[r2SCAN] lautite (CuAsS) (Pnma), (100) surface, 16.8 Å film: electron affinity χ = 4.18 eV
[PBEsol] Bi₂BrICl₄, atomically thin sheet (remark: doubtful): electron affinity χ = 4.26 eV
[LDA] Ti₄N₄Cl₃Br (Fmm2), atomically thin sheet, 2-layer slab (remark: doubtful): electron affinity χ = 6.41 eV
[PBE] InGa₄P₃As₂ (112̄0) (R3m), 4.0 Å slab: electron affinity χ = 3.67 eV
[HSE06@PBE] ZnWO4 (P2/c), (001) surface, 7.5 Å film: electron affinity χ = 4.27 eV
[LDA] rhombohedral CrCl₃, atomically thin sheet, 1-layer slab: electron affinity χ = 4.97 eV
[HSE06@PBE] Li₄NH (110) (I4₁/a), 3.4 Å slab: electron affinity χ = 1.34 eV
[PBE+D3(BJ)] TlGaSSe, atomically thin sheet (remark: doubtful): electron affinity χ = 4.85 eV
[PBEsol] LiScS2 (R-3m), (11-20) surface, 7.4 Å film: electron affinity χ = 3.57 eV
[PBE] norsethite BaMgC₂O₆ (112̄0) (R3̄m), 10.2 Å slab: electron affinity χ = 2.62 eV
[PBE] SrMg₂N₂ (112̄0) (P3̄m1), 3.6 Å slab: electron affinity χ = 2.64 eV
[PBE0@PBE] In₂GaP₂As (100) (Imm2), 8.2 Å slab: electron affinity χ = 3.33 eV
[HSE06@PBE] GeSiO₄ (100) (Cmmm), 12.1 Å slab: electron affinity χ = 4.57 eV
[PBEsol] HfZrO₄ (100) (P2₁), 5.1 Å slab: electron affinity χ = 4.00 eV
[WC] diamond cubic Si (001) (Fd3̄m), H-passivated thin film, t = 5.4 Å: electron affinity χ = 3.46 eV
[HSE06@PBE] SnGeSe₂ (112̄0) (R3m), 8.2 Å slab: electron affinity χ = 3.78 eV
[PBE0@PBE] Sb₂Se₂Te, atomically thin sheet: electron affinity χ = 4.31 eV
[optB86b-vdW] GeSi₂ (100) (C2/m), H-passivated thin film, t = 11.8 Å: electron affinity χ = 3.72 eV
[r²SCAN+D3(BJ)] Sb₂SeTe₂ (R3m), atomically thin sheet, 2-layer slab (remark: doubtful): electron affinity χ = 5.02 eV
[PBE+D3] InGa₂As₃ (010) (Imm2), 18.7 Å slab: electron affinity χ = 4.12 eV
[WC] Sn₃PbS₂Se₂, atomically thin sheet (remark: doubtful): electron affinity χ = 3.40 eV
[LDA] PbHfO₃ (001) (Pnma), 5.8 Å slab: electron affinity χ = 2.03 eV
[LDA] ZrSSe (P3m1), sheet, 1 layer (remark: doubtful): electron affinity χ = 5.37 eV
[PBE0@PBE] HfSSe (P3̄m1), atomically thin sheet, 4-layer slab: electron affinity χ = 4.48 eV